Computed values

* Cs3IO(IO3)2 (P1), wavelength: 1064: at 1064 nm, r2SCAN carried to HSE06's gap by Miller's rule largest effective NLO coefficient among phase-matching directions at 1064 nm 4.69 pm/V, phase-matched figure of merit d_eff²/n³ at 1064 nm 3.93 pm²/V², powder SHG coefficient at 1064 nm 6.23 pm/V, largest nonlinear optical coefficient d at 1064 nm with all waves polarised in the same direction 10.88 pm/V
* CsLiAs2O6 (P1), wavelength: 1064: at 1064 nm, r2SCAN carried to HSE06's gap by Miller's rule largest effective NLO coefficient among phase-matching directions at 1064 nm 1.03 pm/V, phase-matched figure of merit d_eff²/n³ at 1064 nm 0.26 pm²/V², powder SHG coefficient at 1064 nm 0.80 pm/V, largest nonlinear optical coefficient d at 1064 nm with all waves polarised in the same direction 1.36 pm/V